{"compound": "Na₅PS₄Br₂", "space_group": "Amm2, No. 38", "system": "S vacancy", "method": "the study of a defect in DD-RSH-CAM (in r2SCAN+rVV10's lattice)", "distance of the deepest charge transition level from the closer band edge, calculated with DD-RSH-CAM [eV]": 1.84, "DD-RSH-CAM depth of the anion-vacancy donor level below the CBM [eV]": 3.75}
{"compound": "indium sulfide In₂S₃", "space_group": "I4₁/amd, No. 141", "system": "H in an interstitial position", "method": "a hydrogen-like model (on r2SCAN's band mass)", "remark": "a hydrogen-like estimate", "distance of the deepest charge transition level from the closer band edge, calculated with DD-RSH-CAM [eV]": 0.02, "interstitial H donor level below the CBM (DD-RSH-CAM) [eV]": 0.02}
{"compound": "SmScO3", "space_group": "Pnma", "system": "O vacancy", "method": "the study of a defect in DD-RSH-CAM (with r2SCAN's lattice and size correction)", "remark": "4f levels left out", "distance of the deepest charge transition level from the closer band edge, calculated with DD-RSH-CAM [eV]": 3.55, "DD-RSH-CAM depth of the anion-vacancy donor level below the CBM [eV]": 2.61}